DFT results

With r²SCAN+rVV10, we obtain for Si(111):H with one H on every top-layer Si atom, after uptake of 1.7 HCl per nm² (1.15 nm² cell) (remark: a rebuilt layer, which a real surface needn't reach; from a provisional projection) a mean ICOHP of the intact back bonds to Si before the modification (surface Si bonded to 1 H of the added atoms) of -5.55 eV and a mean ICOHP of the intact back bonds to Si after the modification (surface Si bonded to 1 H of the added atoms) of -5.68 eV. Calculations on monolayer-H-terminated 4H-SiC(000-1), one H per surface C atom, after adsorbing 2.0 H per nm² (0.98 nm² cell) with r²SCAN+rVV10 (remark: a rebuilt layer, which a real surface needn't reach; from a provisional projection; on the hexagonally stacked one of this polytype's two terraces) yield a mean ICOHP of the intact back bonds to Si before the modification (surface C bonded to 1 H of the added atoms) of -7.21 eV and a mean ICOHP of the intact back bonds to Si after the modification (surface C bonded to 1 H of the added atoms) of -7.37 eV.